DFT results

PBEsol run on monoclinic (P21/c) HfO2 with Si on 6.25% of the cation sites, with the dopants filling adjacent cation planes in turn, normal to the polar phase's b axis, stress-free, Hf30Si2O64 cell (remark: not checked against measurements) finished: min(apc, bpc, cpc) = 5.077 Å, intermediate pseudo-cubic cell parameter = 5.120 Å, largest of the three pseudocubic cell lengths = 5.308 Å
r2SCAN run on vacancy-compensated antipolar Pbca-HfO₂ (12.5 cation% La, 6.25 cation% Ce, 3.12% of O sites vacant), zero stress, one Hf₂₆La₄Ce₂O₆₂ special quasirandom structure (SQS) (remark: not checked against measurements) finished: min(apc, bpc, cpc) = 5.115 Å, intermediate pseudo-cubic cell parameter = 5.181 Å, largest of the three pseudocubic cell lengths = 5.305 Å
PBEsol run on antipolar orthorhombic (Pbca) HfO2 with Zr on 25% of the cation sites, with the dopants filling adjacent cation planes in turn, normal to the polar phase's c axis, Hf₂₄Zr₈O₆₄ periodic cell, no epitaxial constraint, relaxed lattice finished: min(apc, bpc, cpc) = 4.998 Å, intermediate pseudo-cubic cell parameter = 5.052 Å, largest of the three pseudocubic cell lengths = 5.226 Å
r2SCAN+rVV10 run on ZrO₂ + 9.38 at.% Si (cation basis), orthorhombic Pbca, antipolar, zero stress, one Zr₂₉Si₃O₆₄ special quasirandom structure (SQS) (remark: not checked against measurements) finished: min(apc, bpc, cpc) = 5.008 Å, intermediate pseudo-cubic cell parameter = 5.091 Å, largest of the three pseudocubic cell lengths = 5.201 Å
LDA run on ZrO₂ + 25 at.% Ti (cation basis), orthorhombic Pbca, antipolar, zero stress, one Zr₂₄Ti₈O₆₄ special quasirandom structure (SQS) (remark: not checked against measurements) finished: min(apc, bpc, cpc) = 4.901 Å, intermediate pseudo-cubic cell parameter = 4.960 Å, largest of the three pseudocubic cell lengths = 5.137 Å
LDA run on polar orthorhombic (Pca21) ZrO2 with Ca on 3.12% of the cation sites and compensating vacancies on 1.56% of the O sites, clamped to the polar phase's (001) plane at 0% biaxial strain, in its own lowest orientation, one quasi-random Zr31CaO63 cell (remark: not checked against measurements) finished: min(apc, bpc, cpc) = 5.020 Å, intermediate pseudo-cubic cell parameter = 5.051 Å, largest of the three pseudocubic cell lengths = 5.214 Å
PBEsol run on antipolar orthorhombic (Pbca) ZrO2 with Sr on 3.12% of the cation sites and compensating vacancies on 1.56% of the O sites, clamped to the polar phase's (111) plane at 0% biaxial strain, in its own lowest orientation, one quasi-random Zr31SrO63 cell (remark: not checked against measurements) finished: min(apc, bpc, cpc) = 5.041 Å, intermediate pseudo-cubic cell parameter = 5.099 Å, largest of the three pseudocubic cell lengths = 5.264 Å
PBEsol run on Hf₀.₅Zr₀.₅O₂ with the monoclinic P21/c structure and 6.25% cationic substitution by Ti, in-plane lattice fixed to the polar phase's (001) plane at -2% biaxial strain, most stable orientation of this phase, one Hf₁₅Zr₁₅Ti₂O₆₄ special quasirandom structure (remark: not checked against measurements) finished: min(apc, bpc, cpc) = 4.914 Å, intermediate pseudo-cubic cell parameter = 5.129 Å, largest of the three pseudocubic cell lengths = 5.339 Å